Computed values

Q: What does HSE give for tetragonal BaLaMgO₂(BO₃) [P4bm]?
A: The computed band gap is 5.4 eV.

Task: estimate the DD-r2SCANH with spin-orbit coupling result for tetragonal BaSrB₂O₅ [P4/nbm].
Answer: computed band gap 7.8 eV